Computed values

c-BN, defect pair of carbon at the nitrogen position and carbon at the nitrogen position, charge +1, spin 1/2, about C2v symmetry, nucleus: B with 4 N at 1.56 to 1.57 Å, 2.82 Å from the atom with the most spin / HSE06 / boron-11 quadrupole coupling constant (QCC) -0.14 MHz / local spin population from Voronoi analysis -0.003 electrons / s-orbital spin population in the atom's PAW sphere -0.001 electrons / spin-up minus spin-down p occupation in the atom's PAW sphere -0.003 electrons
MgO (space group Fm$\bar{3}$m), defect pair of boron at the magnesium position and titanium at the magnesium position, charge 0, spin 3/2, about C1 symmetry, nucleus: B with 3 O at 1.51 to 1.54 Å and 3 Mg at 2.51 to 2.54 Å, part of the defect, 3.03 Å from the atom with the most spin / HSE06 (remark: a state with opposed spins is lower; the ground state is unsure) / boron-11 quadrupole coupling constant (QCC) -1.47 MHz / quadrupole asymmetry parameter 0.14 / local spin population from Voronoi analysis 0.667 electrons / s-orbital spin population in the atom's PAW sphere 0.132 electrons / spin-up minus spin-down p occupation in the atom's PAW sphere 0.277 electrons